Compound, Symmetry, System, Functional, Remark, Result
SrSc₂O₄ (strontium scandate), "Cmcm, no. 63", -, mBJ, -, calculated E_gap 4.2 eV
Au2GaSn2, Cmc21, "(010) surface, 6.5 Å film", r2SCAN+SOC, "doubtful: the k-mesh, or the interpolation on it, may be too coarse", workfunction 4.2 eV